Calculated properties

[binary-encounter-Bethe (BEB) theory on G0W0 levels//ωB97X-D3(BJ)] gaseous Fe(C2H4)(CO)3, name: tricarbonyl(ethylene)iron (remark: not checked against measurements; a ground state's spin is unsure): σ_ion (total, electron impact, 8 eV) = 0.0720 Å², σ_ion (total, electron impact, 10 eV) = 0.622 Å², σ_ion (total, electron impact, 12 eV) = 1.26 Å², σ_ion (total, electron impact, 15 eV) = 2.39 Å², σ_ion (total, electron impact, 20 eV) = 5.78 Å², σ_ion (total, electron impact, 30 eV) = 11.5 Å²
[binary-encounter-Bethe (BEB) theory on G0W0 levels//ωB97X-D3(BJ)] gaseous HfH(NMe2)2, name: bis(dimethylamido)hydridohafnium (remark: not checked against measurements): σ_ion (total, electron impact, 8 eV) = 0.575 Å², σ_ion (total, electron impact, 10 eV) = 1.54 Å², σ_ion (total, electron impact, 12 eV) = 3.04 Å², σ_ion (total, electron impact, 15 eV) = 5.62 Å², σ_ion (total, electron impact, 20 eV) = 10.7 Å², σ_ion (total, electron impact, 30 eV) = 17.6 Å²
[binary-encounter-Bethe (BEB) theory on G0W0 levels//ωB97X-D3(BJ)] gaseous HfMeCl, name: chloro(methyl)hafnium (remark: not checked against measurements): σ_ion (total, electron impact, 8 eV) = 0.347 Å², σ_ion (total, electron impact, 10 eV) = 1.13 Å², σ_ion (total, electron impact, 12 eV) = 1.99 Å², σ_ion (total, electron impact, 15 eV) = 3.94 Å², σ_ion (total, electron impact, 20 eV) = 6.94 Å², σ_ion (total, electron impact, 30 eV) = 10.4 Å²
[binary-encounter-Bethe (BEB) theory on G0W0 levels//ωB97X-D3(BJ)] gaseous SiBr, name: bromosilylidyne radical (remark: not checked against measurements): σ_ion (total, electron impact, 8 eV) = 0.101 Å², σ_ion (total, electron impact, 10 eV) = 0.525 Å², σ_ion (total, electron impact, 12 eV) = 1.13 Å², σ_ion (total, electron impact, 15 eV) = 2.73 Å², σ_ion (total, electron impact, 20 eV) = 4.93 Å², σ_ion (total, electron impact, 30 eV) = 7.30 Å²
[binary-encounter-Bethe (BEB) theory on G0W0 levels//ωB97X-D3(BJ)] gaseous Ru(Me-amd), name: (N,N'-dimethylacetamidinato)ruthenium (remark: not checked against measurements; a ground state's spin is unsure): σ_ion (total, electron impact, 8 eV) = 0.646 Å², σ_ion (total, electron impact, 10 eV) = 2.15 Å², σ_ion (total, electron impact, 12 eV) = 3.95 Å², σ_ion (total, electron impact, 15 eV) = 6.88 Å², σ_ion (total, electron impact, 20 eV) = 12.2 Å², σ_ion (total, electron impact, 30 eV) = 19.1 Å²
[binary-encounter-Bethe (BEB) theory on G0W0 levels//ωB97X-D3(BJ)] gaseous SnMe2(NH2), name: amidodimethyltin (remark: not checked against measurements): σ_ion (total, electron impact, 8 eV) = 0.114 Å², σ_ion (total, electron impact, 10 eV) = 0.508 Å², σ_ion (total, electron impact, 12 eV) = 1.37 Å², σ_ion (total, electron impact, 15 eV) = 3.00 Å², σ_ion (total, electron impact, 20 eV) = 6.36 Å², σ_ion (total, electron impact, 30 eV) = 10.7 Å²
[binary-encounter-Bethe (BEB) theory on G0W0 levels//ωB97X-D3(BJ)] gaseous Rh(allyl)(CO), name: (allyl)(carbonyl)rhodium (remark: not checked against measurements): σ_ion (total, electron impact, 8 eV) = 0.0923 Å², σ_ion (total, electron impact, 10 eV) = 1.05 Å², σ_ion (total, electron impact, 12 eV) = 2.34 Å², σ_ion (total, electron impact, 15 eV) = 4.37 Å², σ_ion (total, electron impact, 20 eV) = 8.21 Å², σ_ion (total, electron impact, 30 eV) = 13.6 Å²
[binary-encounter-Bethe (BEB) theory on G0W0 levels//ωB97X-D3(BJ)] gaseous WH, name: tungsten monohydride (remark: not checked against measurements): σ_ion (total, electron impact, 8 eV) = 0.00141 Å², σ_ion (total, electron impact, 10 eV) = 0.965 Å², σ_ion (total, electron impact, 12 eV) = 2.10 Å², σ_ion (total, electron impact, 15 eV) = 3.69 Å², σ_ion (total, electron impact, 20 eV) = 5.52 Å², σ_ion (total, electron impact, 30 eV) = 7.30 Å²
[binary-encounter-Bethe (BEB) theory on G0W0 levels//ωB97X-D3(BJ)] gaseous TaOI, name: iodooxotantalum (remark: not checked against measurements; a ground state's spin is unsure): σ_ion (total, electron impact, 8 eV) = 0.00357 Å², σ_ion (total, electron impact, 10 eV) = 0.431 Å², σ_ion (total, electron impact, 12 eV) = 1.56 Å², σ_ion (total, electron impact, 15 eV) = 3.86 Å², σ_ion (total, electron impact, 20 eV) = 6.85 Å², σ_ion (total, electron impact, 30 eV) = 10.2 Å²
[binary-encounter-Bethe (BEB) theory on G0W0 levels//ωB97X-D3(BJ)] gaseous LaCp2H, name: bis(cyclopentadienyl)hydridolanthanum (remark: not checked against measurements): σ_ion (total, electron impact, 8 eV) = 0.00620 Å², σ_ion (total, electron impact, 10 eV) = 1.75 Å², σ_ion (total, electron impact, 12 eV) = 3.93 Å², σ_ion (total, electron impact, 15 eV) = 7.87 Å², σ_ion (total, electron impact, 20 eV) = 14.4 Å², σ_ion (total, electron impact, 30 eV) = 23.4 Å²
[binary-encounter-Bethe (BEB) theory on G0W0 levels//ωB97X-D3(BJ)] gaseous Cu(acac)(py), name: (acetylacetonato)(pyridine)copper (remark: not checked against measurements): σ_ion (total, electron impact, 8 eV) = 0.163 Å², σ_ion (total, electron impact, 10 eV) = 0.987 Å², σ_ion (total, electron impact, 12 eV) = 2.35 Å², σ_ion (total, electron impact, 15 eV) = 5.48 Å², σ_ion (total, electron impact, 20 eV) = 12.2 Å², σ_ion (total, electron impact, 30 eV) = 22.4 Å²
[binary-encounter-Bethe (BEB) theory on Hartree-Fock orbitals with an ωB97M-V threshold] gaseous Rh(iPr-amd), name: (N,N'-diisopropylacetamidinato)rhodium (remark: not checked against measurements; a ground state's spin is unsure; spin-contaminated): σ_ion (total, electron impact, 8 eV) = 0.459 Å², σ_ion (total, electron impact, 10 eV) = 1.39 Å², σ_ion (total, electron impact, 12 eV) = 2.63 Å², σ_ion (total, electron impact, 15 eV) = 5.51 Å²